According to HSE06-D3(BJ)//r²SCAN+rVV10, the etch step *Al + *NH2 + HCl(g) + H2O(g) → *Al-Cl + H2O(g) + NH3(g) (HCl turning NH2 into NH3, with H2O as the proton's relay) on AlN(10-10), with one NH2 on each top Al and one H on each top N (0.93 nm² cell) (remark: not checked against measurements; a higher saddle may lie on the way; the saddle covers only a later part of the step) has a ΔE‡ relative to the initial state of the path of 1.30 eV, an ETS (relative to separated reactants) of -1.07 eV and an effective barrier (largest energy rise from an earlier to a later state along the pathway, including desorption) of 1.38 eV. According to r²SCAN+rVV10, the reaction O-H* + AlMe3 → O-AlMe2* + CH4 (first ligand exchange) on GaN(0001) with OH on 75% and H2O on 25% of the top-layer Ga atoms (1.05 nm² slab cell) (remark: this method missed its lab check on barriers; other bonds change too; the polar slab has an unscreened field) has an activation energy from the adsorbed state of 0.35 eV. At the ωB97M-V//r²SCAN+rVV10 level, the ligand transfer F* + BCl3 → Cl* + BFCl2, which hands Cl to a top Zn atom (originally bonded to 4 F and 1 O; already with 1 Cl in place of as many F) on fluorine-passivated wurtzite ZnO(10-10) with 11.9 fluorine atoms per nm² (lateral cell area of 1.34 nm²) (remark: r2SCAN+rVV10 missed its lab check on barriers; a barrierless path may exist; the saddle covers only part of the step; the surface is metastable, as it has a lower form) shows an activation barrier from the start of the path of 0.05 eV, an ETS relative to the separated reactants of -0.49 eV and a reverse barrier from the adsorbed products of 1.02 eV. According to HSE06-D3(BJ)//r²SCAN+rVV10, the etch step *AlCl + HF(g) → *AlCl-F + H (on 1 O) (HF splitting its H-F bond) on chlorinated α-Al2O3(0001) surface with 5.1 terminal Cl/nm² and 5.1 bridging OH/nm² (periodic slab with a lateral area of 1.37 nm²) (remark: not checked against measurements; the saddle may be that of another motion) has an activation energy from the adsorbed state of 0.33 eV, an ETS (relative to separated reactants) of -0.10 eV and a reverse barrier of 0.18 eV. At the RPBE//r²SCAN+rVV10 level, the reaction GeH3SiH3(g) + H* → GeH3* + SiH4(g) (exchange with a surface group; the molecule's Ge atom gives one of its own H atoms to the leaving group, and takes the surface's) at a surface Si atom on hydrogen-covered (111) surface of silicon (periodic cell with a 1.15 nm² cross section) (remark: not checked against measurements) shows an activation energy from the adsorbed state of 1.52 eV, an energy of the transition state with respect to the infinitely separated reactants of 1.65 eV, a reverse barrier from the adsorbed products of 1.61 eV and an effective barrier with desorption included (largest climb from any state to a later one along the reaction path) of 1.65 eV. According to rev-vdW-DF2//r²SCAN+rVV10, the etch step I(g) → I (on the site's own Ge), with none of the surface's bonds parted (the first reaction of I• near the Ge-Ge back bond of (*Ge)3GeI) on Ge(111) with every top Ge atom bearing a single H (lateral cell area of 1.25 nm²) (remark: r2SCAN+rVV10 missed its lab check on barriers; a barrierless path may exist; a lower path may exist; another bond may react more easily; its electronic state is in doubt; semilocal DFT tends to lower or remove radicals' barriers; the saddle may be that of another motion) has an activation energy from the adsorbed state of 0.17 eV. At the HSE06-D3(BJ)//r²SCAN+rVV10 level, the ligand transfer F* + NbCl5 → Cl* + NbFCl4, which hands Cl to a top Al atom (originally bonded to 5 F) on fivefold-coordinated site on the α-AlF3 (01-12) surface (lateral cell area of 1.92 nm²) (remark: r2SCAN+rVV10 missed its lab check on barriers; no saddle was found; the ligand ends on another atom) shows an activation energy from the adsorbed state of 1.79 eV. According to RPBE//r²SCAN+rVV10, the reaction O-H* + O-Ta(OEt)4* → (O)2Ta(OEt)3* + EtOH (later ligand exchange; following O-H* + Ta(OEt)5 → O-Ta(OEt)4* + EtOH; the grafted Ta is bonded to one O and one OH of the surface) on amorphous SiO2 surface with 4.1 OH groups per square nanometer (periodic cell with a 1.45 nm² cross section) (remark: r2SCAN+rVV10 missed its lab check on barriers; one patch of a glass that a learned potential made) has a reaction barrier of 0.62 eV, a reverse barrier from the adsorbed products of 0.63 eV and an effective barrier with desorption included (largest climb from any state to a later one along the reaction path) of 0.62 eV. According to HSE06-D3(BJ)//r²SCAN+rVV10, the reaction CH3* + H* → CH4(g) (recombinative desorption) at two bonded surface atoms (In-CH3 and P-H) on otherwise clean InP(111)A-2x2 (1.80 nm² slab cell) (remark: r2SCAN+rVV10 missed its lab check on barriers; a higher saddle may lie on the way) has an activation energy barrier (Ea) of 1.78 eV and a reverse barrier from the adsorbed products of 2.20 eV. At the RPBE//r²SCAN+rVV10 level, the reaction N-AlMeCl* + N2H4 → N-AlCl(NHNH2)* + CH4 (co-reactant's ligand exchange; following N-H* + AlMe2Cl → N-AlMeCl* + CH4; the grafted Al is bonded to one N and two NH2 of the surface) on β-Si3N4(0001) with NH2 at 6.0 × 10¹⁴ cm⁻² and NH at 6.0 × 10¹⁴ cm⁻² (periodic cell with a 1.50 nm² cross section) (remark: r2SCAN+rVV10 missed its lab check on barriers) shows an activation energy from the adsorbed state of 1.54 eV, an energy of the transition state with respect to the infinitely separated reactants of 1.45 eV and a reverse barrier from the adsorbed products of 1.95 eV. At the r²SCAN+rVV10 level, the reaction ZrCp(NMe2)3 → Zr(C5H5)(NMe2)2* + NMe2* (dissociative adsorption) on TiN(100) surface, no adsorbates or surface termination groups (1.16 nm² slab cell) (remark: this method missed its lab check on barriers; a structure isn't fully relaxed; crowded by its periodic images; its electronic state is in doubt) shows an activation energy from the adsorbed state of 0.81 eV, a TS energy vs. separated reactants of -1.64 eV, a reverse barrier of 1.22 eV and an energetic span δE, max(Ej − Ei) with state j after state i of 0.81 eV. At the RPBE//r²SCAN+rVV10 level, the reaction In(CH3)3(g) + H* → In(CH3)2* + CH4(g) (exchange with a surface group; the molecule's C atom bonds to the surface group's H atom, and the rest of the molecule stays on the surface) at a surface In atom on hydrogen-terminated InN(0001) surface (θ_H = 0.75 ML, cell area 1.30 nm²) (remark: not checked against measurements; a carrier lies partly on the slab's underside; other bonds change too) shows an Ea (relative to the path's starting point) of 1.48 eV and a TS energy vs. separated reactants of 1.02 eV.